| Compound | Method | Remark | Result |
|---|---|---|---|
| BaTiO3(100) [P4mm] with an InSb(100) [F-43m] overlayer, lattice match 2 | r²SCAN+rVV10 | - | work of separation (WoS) 0.679 J m⁻²; minimum distance across the interface d_min 2.28 Å; interface dipole Δ 0.292 eV |
| TiAlN2(110) [P4/mmm] [rock salt (100)] with a Pt(100) [Fm-3m] overlayer, lattice match 3 | r²SCAN+rVV10 | - | work of separation (WoS) 3.31 J m⁻²; minimum distance across the interface d_min 2.44 Å; V_CPD 3.40 eV |
| rock salt-type TaN(001)/CuAu(101) interface | r²SCAN+rVV10 | - | interfacial cleavage energy 2.24 J m⁻²; work of adhesion (capped at twice the metal surface energy) 2.24 J m⁻²; contact angle θ 53.6 deg; interfacial distance 2.57 Å |
| SrAl4O7(110) [C2/c]/MoS2(0001) [P6_3/mmc] stack | r²SCAN+rVV10 with HSE06 band edges | - | valence band offset (SrAl4O7 relative to MoS2) -1.11 eV; conduction band offset (SrAl4O7 relative to MoS2) 3.03 eV |
| P4/mcc TaTe4(100) on Pm-3m CuAu3(111) | r²SCAN+rVV10 | - | work of separation (WoS) 0.948 J m⁻²; minimum distance across the interface d_min 2.55 Å; V_CPD -0.376 eV |
| BaTiO3(110) [P4mm] with a SnO2(100) [P4_2/mnm] overlayer | r²SCAN+rVV10 | - | work of separation (WoS) 1.93 J m⁻²; minimum distance across the interface d_min 1.93 Å; interface dipole Δ 1.61 eV |
| Au(111) [Fm-3m]/Rb2S(110) [Fm-3m] Schottky contact, lattice match 2 | r²SCAN+rVV10 with HSE06 band edges | this method failed a lab check: a barrier's change between two metals on one substrate | electron injection barrier 1.30 eV; hole injection barrier 1.66 eV |
| SrO(001)/Cu(111) interface | r²SCAN+rVV10 with HSE06 band edges | - | electron injection barrier 2.35 eV |